Computed values

HSE run on LaInSi2 (space group P-3m1, No. 164) (remark: without LO-TO splitting) finished: top zone-centre optical mode = 314 cm-1
DFT-LDA run on SnTe2 (space group P-3m1, No. 164) (remark: without LO-TO splitting) finished: top zone-centre optical mode = 148 cm-1